DFT results

Formula & Symmetry & Case & Functional & Remark & Result \\
\hline
SiH$_{3}$Cl* → SiH$_{2}$Cl* + H* on the Si-terminated tetragonal MoSi$_{2}$(112) surface with 1.8 C$_{6}$H$_{6}$/nm² preadsorbed & - & 1.65 nm² of surface per periodic cell & harmonic transition-state theory on rev-vdW-DF2 & this method missed its lab check on clean surfaces' barriers; an adsorbed state may be short-lived; DFT didn't follow the whole path & log10(k$_{rev}$/s⁻¹) at 300 °C, per site at unit coverages 4.0 \\
the reaction RuH2(PF3)4* → RuH2(PF3)3* + PF3* on Al/Ru-terminated RuAl(110) & - & - & optB88-vdW//rev-vdW-DF2 & this method puts whole depositions too far uphill; a pose with a barely broken bond is lower & ΔE$_{rxn}$ (species adsorbed separately) -2.63 eV \\
HCHO* dissociation to HCO* + H* on O/Mo(110) with 10.7 O atoms/nm² & - & 1.12 nm² of surface per periodic cell & r2SCAN+rVV10//rev-vdW-DF2 & the same calculation in rev-vdW-DF2 missed its lab check on clean surfaces' barriers; the layer has a lower arrangement that the search missed; any barrier to entering the layer is left out & E$_{a}$,app (from the gas-phase reactant) -1.39 eV \\
amorphous 3:2:1 indium-gallium-zinc oxide & - & Zn atom (bonded to 4 O; 3.16 Å from the defect) at an O vacancy holding two H (charge 0; as two H on metals; the missing O was bonded to 2 In and 1 Ga; nearest metals Ga at 2.0 Å, In at 2.0 Å, In at 2.2 Å, Ga at 3.2 Å and Ga at 3.4 Å) & LAK on r2SCAN geometries & such values missed their lab check; a learned potential made the glass & ⁶⁷Zn NQCC (C_Q) 23.9 MHz \\
α-cristobalite SiO2(101) with 4.9 single silanols per nm² & - & reaction O-GaMe2* + glycol → O-GaMe(OCH2CH2OH)* + CH4 (co-reactant's ligand exchange; following O-H* + GaMe3 → O-GaMe2* + CH4; the grafted Ga is bonded to one O and one OH of the surface), 1.63 nm² cell & transition-state theory on HSE06-D3(BJ)//r2SCAN+rVV10 with a ωB97M-V cluster correction & r2SCAN+rVV10 missed its lab check on barriers & common logarithm of the rate coefficient in s⁻¹ for reaction from the adsorbed state at T = 100 °C -6.0; common logarithm of the rate coefficient in s⁻¹ for reaction from the adsorbed state at T = 200 °C -2.2; common logarithm of the rate coefficient in s⁻¹ for reaction from the adsorbed state at T = 300 °C 0.3; common logarithm of the rate coefficient in s⁻¹ for reaction from the adsorbed state at T = 400 °C 2.1 \\
non-crystalline Ga-Zn oxide of metal composition Ga:Zn = 2:1 & - & O atom (bonded to 2 Ga and 1 Zn; 3.27 Å from the defect) at an O vacancy holding one H (charge -1; as H on metal; the missing O was bonded to 2 Ga and 1 Zn; nearest metals Zn at 1.8 Å, Ga at 1.8 Å, Ga at 2.4 Å, Ga at 3.0 Å and Ga at 3.2 Å) & r2SCAN & not checked against measurements; a learned potential made the glass; it may ionize in a larger cell; metals trap two of the electrons; without the cell's charged background, about 0.2 eV higher per unit of positive charge; with the core hole its sign may differ & initial-state ΔBE(O 1s) vs. the O mean in the defect-free film -0.35 eV; defect-induced initial-state shift in the O 1s binding energy of the same atom -0.34 eV \\
wurtzite gallium nitride & No. 186 & nearest-neighbor Ca$_{\mathrm{Ga}}$–As$_{\mathrm{N}}$ pair, charge +2, spin 1/2, about C1 symmetry, nucleus: N with 1 As at 1.88 Å, 2 Ga at 1.95 to 1.96 Å and 1 Ca at 2.22 Å, 1.88 Å from the atom with the most spin & PBEsol on HSE06 geometries & - & ¹⁴N Fermi contact hyperfine constant 2.32 MHz; axial part b of the ¹⁴N hyperfine interaction (A∥ = a$_{iso}$ + 2b) 5.07 MHz; ¹⁴N quadrupole coupling constant e²qQ/h 3.49 MHz; Voronoi atomic spin population ρ 0.098 electrons \\
reaction Me-amd* → CH3NC(CH3)NCH2* + H* on Ru(10-15) precovered with 23.6 B per nm² & - & 1.35 nm² cell, Me-amd: N,N'-dimethylacetamidinate & optB88-vdW//rev-vdW-DF2 & not checked against measurements; the surface itself rearranges; the layer rearranges into a higher form than its reference, and a lower one may exist; the search may have missed a lower arrangement of the layer & ΔE$_{rxn}$ (species adsorbed separately) -0.74 eV \\
bulk ScF$_{3}$ crystal & Pm-3m & etch reaction ScF3(s) + 2 CH3COOH(g) → ScF(CH3COO)2(g) + 2 HF(g) & HSE06-D3(BJ)//r2SCAN+rVV10 & only r2SCAN+rVV10 has a lab check's verdict & ΔE$_{rxn}$ per atom removed (overall reaction) 3.07 eV \\
a free-standing (100) film of 6 cation layers cut from polar orthorhombic (Pca21) Hf0.5Zr0.5O2 & - & polar axis c, Hf and Zr in alternate planes, 1×2 cell, bare, doped with 1 N for O and 1 F for O per 51 Å² cell, dopants in the second cation layer at the face with the lower vacuum level before doping & r2SCAN+rVV10 & not checked against measurements; the doped film is only metastable; the k-mesh can miss a band edge & IP (face with the higher vacuum level prior to doping) 7.59 eV; I$_{P}$ at the lower-vacuum-level face (pre-doping) 7.02 eV; χ, face with the higher vacuum level pre-doping 4.02 eV; χ, face with the lower vacuum level pre-doping 3.46 eV; theoretical band gap E$_{g}$ (counting any surface states) 3.6 eV \\
bare Co(0001) & - & reacted WCl6 (split into Cl4W (on Co) and 2 × Cl (on Co)), coverage 1.19 per nm² & r2SCAN on r2SCAN+rVV10 geometries & other products may be lower & adsorbate-modified work function 4.93 eV \\
zirconium disilicide (ZrSi$_{2}$) & No. 63 & Ti diffusion via vacancies, on Zr's site, paired with a Zr vacancy, axes c < a < b & optB86b-vdW on r2SCAN geometries & not checked against measurements & solute–vacancy binding energy (positive = attractive) 0.14 eV \\
gaseous PtH(CH3)2(OH)(CO) & - & - & ωB97X-D3(BJ) & a species has a lower, rearranged form & dipole moment 2.46 D \\
amorphous La2O3 & - & reaction La-O + HCl → La-Cl + H-O of one molecule with one La-O bond, at one 2.33 Å bond picked for a low transition state, with the attacked La bonded to 5 O, and the leaving O to 3 La at angles of 104° and 141° to the bond, in the product & r2SCAN+rVV10 & a learned potential made the glass; other bonds change too; the molecule falls apart with no barrier; the attacked bond doesn't fully break & r(La_attacked–O_leaving) 2.48 angstrom; separation between the La under attack and the incoming molecule's Cl 3.24 angstrom; distance between the Cl of the molecule and the transferred H 2.33 angstrom; distance d(O–H) between the leaving and transferred atoms 0.98 angstrom \\
La,Ti-codoped t-Hf$_{0.5}$Zr$_{0.5}$O$_{2}$ (P42/nmc) with 12.5% La and 6.25% Ti on the cation sublattice and 3.12% of O sites vacant for charge compensation & - & zero external stress, random alloy modelled by one Hf$_{13}$Zr$_{13}$La$_{4}$Ti$_{2}$O$_{62}$ SQS & PBEsol & the same calculation in r2SCAN+rVV10 missed its lab check; the tetragonal cell is distorted, and is tetragonal only on average & mean static dielectric constant at fixed strain 29.6; smallest principal static relative permittivity, strain-clamped 26.6; intermediate principal static dielectric constant (strain-clamped) 29.3; largest eigenvalue of the static dielectric tensor at fixed strain 33.0 \\
V_N–H complex near the Si$_{3}$N$_{4}$/polar GaN interface & - & Ga-face (0001) GaN/a-Si$_{3}$N$_{4}$ interface 1, 1.5 Å into the Si$_{3}$N$_{4}$ & TASK & one site in one model; shallow levels aren't counted; the passivant doesn't stay bonded at the defect; the defect moves or rebonds away from this site & most stable defect charge state with the Fermi energy at the valence-band maximum of GaN 2 e; stable charge state at the CBM of GaN 0.00 e \\
HfO2 & Pca21 & F on O's site next to La on Hf's site, charge +1, spin 1/2, on the O site with 3 Hf at a mean 2.10 Å, about C1 symmetry, nucleus: La with 7 O at 2.29 to 2.97 Å and 1 F at 2.46 Å, part of the defect, 2.31 Å from the atom with the most spin & DD-PBE0 on HSE06 geometries & a lower, rearranged state exists; the electron may be partly the host's own & Voronoi atomic spin population ρ 0.033 electrons \\
Al(CH$_{3}$O)Cl* → Al(CH$_{3}$O)* + Cl* on the Al-terminated D0₂₃ ZrAl$_{3}$(110) surface & - & - & RPBE//rev-vdW-DF2 & - & barrier height from the adsorbed reactant to the transition state 0.73 eV \\
amorphous Al$_{2}$O$_{3}$ film with TaN(001) top and bottom electrodes and 4.8 × 10¹⁴ cm⁻² of extra oxygen & - & O atom (bonded to 1 Si at 1.72 Å and 2 Al at 1.84 Å; bonded to the added Si; 3.9 Å into the amorphous Al2O3 from the electrode's outer plane) at Si on Al's site (2.9 Å into the amorphous Al2O3 from the electrode's outer plane) in a stack & PBEsol ΔSCF on r2SCAN geometries & atoms' shifts narrowly missed their lab check; one small model of the interface; the stack has a lower, rebuilt form; the oxide's binding energies are probably too high & Fermi-level-referenced O 1s binding energy (calibrated with one measured line) 533.38 eV \\
intermetallic IrAl & No. 221 & I$_{\mathrm{i}}$ center, at 1 bar I2, assuming no compound formation & r2SCAN & not checked against measurements; the real crystal is probably full of vacancies, unlike this ideal one; the small cell strains the interstitial, raising its energy & log10 of the equilibrium concentration of dissolved I in atoms per host atom at 100 °C -199.2; log10 of the equilibrium concentration of dissolved I in atoms per host atom at 400 °C -112.5; log10 of the equilibrium concentration of dissolved I in atoms per host atom at 800 °C -72.2 \\
amorphous 1:3:2 indium-gallium-zinc oxide & - & O atom (of a hydroxyl; neighbours Zn at 2.08 Å (which has 4 O), Zn at 2.08 Å (4 O), In at 2.17 Å (6 O); H at 0.987 Å; 0.99 Å from the defect) at interstitial H (charge +1; as a hydroxyl; nearest metals Zn at 2.5 Å, Zn at 2.5 Å, In at 2.6 Å, In at 2.7 Å and In at 2.8 Å) & r2SCAN & not checked against measurements; a learned potential made the glass; without the cell's charged background, about 0.2 eV higher per unit of positive charge; with the core hole its sign may differ & initial-state ΔBE(O 1s) vs. the O mean in the defect-free film 1.23 eV; defect-induced initial-state shift in the O 1s binding energy of the same atom 1.88 eV \\
amorphous In-Ga-Zn oxide (In:Ga:Zn = 2:3:1) & - & O atom (bonded to 2 In, 1 Ga and 1 Zn; 3.40 Å from the defect) at an O vacancy (charge 0; the missing O was bonded to 2 In and 2 Ga; nearest metals Ga at 1.6 Å, In at 1.8 Å, In at 2.5 Å, Ga at 2.8 Å and Zn at 2.9 Å) & r2SCAN & such values missed their lab check; a learned potential made the glass & ¹⁷O QCC (C_Q) 1.87 MHz; electric field gradient asymmetry parameter 0.14 \\
monoclinic zirconium dioxide & No. 14 & nearest-neighbor O$_{\mathrm{i}}$–Hf$_{\mathrm{Zr}}$ pair, charge +1, spin 1/2, about C1 symmetry, nucleus: O with 1 O at 1.37 Å, 2 Zr at 2.19 to 2.58 Å and 1 Hf at 2.81 Å, part of the defect and with the most spin & PBEsol on HSE06 geometries & this charge is never the stable one & isotropic hyperfine parameter a for ¹⁷O -20.9 MHz; ¹⁷O anisotropic hfi parameter (A∥ − a)/2 -82.9 MHz; Voronoi atomic spin population ρ 0.457 electrons \\
amorphous In-Ga oxide (In:Ga = 2:1) & - & Ga atom (bonded to 5 O; 3.99 Å from the defect) at an O vacancy (charge 0; the missing O was bonded to 4 In; nearest metals In at 1.6 Å, In at 2.2 Å, In at 2.2 Å, In at 2.6 Å and In at 3.6 Å) & HSE06 on r2SCAN geometries & such values missed their lab check; a learned potential made the glass & C_Q(⁷¹Ga) -29.2 MHz \\
aluminum antimonide (AlSb) & No. 216 & Zn$_{\mathrm{i}}$ center, uncharged & r2SCAN + T-matrix & not checked against measurements & lowest resonance frequency of phonon scattering from scattering phase shifts, sharp and broad resonances alike 3.3 THz \\
silicon carbide (SiC) & No. 186 & recoiling Si atom, single 81 eV recoil event, 4H structure, one of the nonequivalent lattice sites, 4-fold coordinated by C, 192-atom simulation cell, T = 0 K, initial velocity along [1 -0.61 -0.39 0.7] at 33° to a nearest-neighbor direction, aimed 0.7 Å wide of the Si atom 3.0 Å ahead & r2SCAN molecular dynamics & - & excess potential energy over the defect-free crystal at t = 3.35 fs 9.29 eV; excess potential energy over the defect-free crystal at t = 4.82 fs 15.31 eV; excess potential energy over the defect-free crystal at t = 7.48 fs 19.34 eV; excess potential energy over the defect-free crystal at t = 11.1 fs 32.82 eV; excess potential energy over the defect-free crystal at t = 16.73 fs 31.22 eV; excess potential energy over the defect-free crystal at t = 24.83 fs 44.23 eV \\
Ga7AlAs8 & F-43m & Be on Al's site, an ordered alloy & DD-RSH-CAM + a hydrogenic model with r2SCAN's band mass & spin-orbit coupling matters here, and is left out; this method missed its lab check & acceptor level (0/-) above E$_{v}$ 0.04 eV; acceptor level (0/-) below E$_{c}$ 1.67 eV \\
protolytic elimination of HF from Ir(CH$_{3}$O)F$_{5}$ + CH$_{3}$OH to form Ir(CH$_{3}$O)$_{2}$F$_{4}$ in the gas phase & - & - & PBE0-D3(BJ)//ωB97X-D3(BJ) & the same calculation in ωB97M-V missed its lab check on transition metals' reaction enthalpies; strong spin-orbit coupling is left out & reaction enthalpy ΔH$_{r}$ (298 K) -54.5 kJ mol⁻¹ \\
C & Fd-3m & Ag on C's site, charge +2, spin 1/2, about C3v symmetry, nucleus: Ag with 12 C at 1.89 to 2.56 Å, part of the defect, 1.89 Å from the atom with the most spin & HSE06 & - & Voronoi atomic spin population ρ 0.134 electrons; s contribution to the site's PAW-sphere spin magnetisation -0.001 electrons; site-projected net spin of p character (PAW sphere) 0.056 electrons; d-projected spin magnetization within the atom's PAW sphere 0.052 electrons; f component of the site's PAW-sphere spin magnetisation 0.002 electrons \\
aqueous cleavage of the Si-Ge bond of SiH2-Ge on an edge of a ten-atom cage cut from silicon and capped with H, as on a (100) face, with Si elsewhere (a cluster model of SiGe) by water & - & in neat water with 3 additional explicit waters, direct route without adduct formation & PBE0-D3(BJ)/SMD//B3LYP-D4 & this method missed its lab check; the change with temperature is unreliable; ωB97M-V's barriers for Ge and SiGe are far above those from measured etch rates & log10 of the reaction rate per bond in 1/s from the Eyring equation for pure water at 80 °C -2.4; log10 of the reaction rate per bond in 1/s from the Eyring equation for pure water at 160 °C -1.1 \\
non-crystalline In-Ga oxide of metal composition In:Ga = 1:2 & - & In atom (bonded to 5 O; 2.54 Å from the defect) at interstitial H (charge -1; as a hydroxyl; nearest metals In at 2.5 Å, In at 2.5 Å, In at 2.5 Å, Ga at 2.9 Å and Ga at 3.1 Å) & r2SCAN & such values missed their lab check, which had only other elements; a learned potential made the glass; metals trap two of the electrons, and in HSE06 such forms are almost never as stable as charge +1; includes a lasting rearrangement of the glass & ¹¹⁵In NMR quadrupolar coupling parameter C_Q 186 MHz; electric field gradient asymmetry parameter 0.58 \\
Mg3CdTe4 & P-43m & Cr on Cd's site, an ordered alloy & r2SCAN+rVV10 with HSE06 band edges & spin-orbit coupling matters here, and is left out; less sure for a partly filled d or f shell; the host's gap may be too narrow; this method missed its lab check & donor level (+/0) above E$_{v}$ 0.66 eV; donor level (+/0) below E$_{c}$ 2.09 eV; acceptor level (0/-) above E$_{v}$ 1.85 eV; acceptor level (0/-) below E$_{c}$ 0.91 eV \\